Computed values

1. substitutional Cl on the O site in amorphous In-Zn-O (In:Zn = 1:3), at an O site originally bonded to Zn at 2.02 Å, In at 2.11 Å, In at 2.11 Å, In at 2.45 Å: HISS (remark: a learned potential made the glass; not checked against measurements; one site in one model) reaction energy of filling the O vacancy (negative if favourable) (from ½Cl2, charge 0 when empty and +1 when filled, Fermi level at the conduction band minimum) -1.79 eV, reaction energy of filling the O vacancy (negative if favourable) (from ½Cl2, charge +2 when empty and +1 when filled, Fermi level at the conduction band minimum) -1.34 eV
2. substitutional F on the O site in amorphous Ga-Zn-O (Ga:Zn = 1:1), at an O site originally bonded to Ga at 1.85 Å, Ga at 1.86 Å, Ga at 1.87 Å: HSE06 (relaxed in HSE06) (remark: a learned potential made the glass; not checked against measurements; one site in one model) reaction energy of filling the O vacancy (negative if favourable) (from ½F2, charge 0 when empty and +1 when filled, Fermi level at the conduction band minimum) -3.57 eV, reaction energy of filling the O vacancy (negative if favourable) (from ½F2, charge +2 when empty and +1 when filled, Fermi level at the conduction band minimum) -5.44 eV
3. Cl on O's site in amorphous In-Ga-Zn oxide (In:Ga:Zn = 5:1:3), at an O site originally bonded to Zn at 2.10 Å, In at 2.10 Å, In at 2.12 Å, In at 2.33 Å: HSE06 (relaxed in HSE06) (remark: a learned potential made the glass; not checked against measurements; one site in one model; includes a lasting rearrangement of the glass) reaction energy of filling the O vacancy (negative if favourable) (from ½Cl2, charge 0 when empty and +1 when filled, Fermi level at the conduction band minimum) -2.02 eV, reaction energy of filling the O vacancy (negative if favourable) (from ½Cl2, charge +2 when empty and +1 when filled, Fermi level at the conduction band minimum) -1.60 eV
4. N on O's site in amorphous In-Ga-Zn oxide (In:Ga:Zn = 1:1:2), mean over 3 sites with 2 In + 2 Zn around the replaced O: hybrid DFT (HSE06) (remark: a learned potential made the glass; not checked against measurements, and a related check on crystals missed) reaction energy of filling the O vacancy (negative if favourable) (from ½N2, charge +2 when empty and -1 when filled, Fermi level at the conduction band minimum) -0.37 eV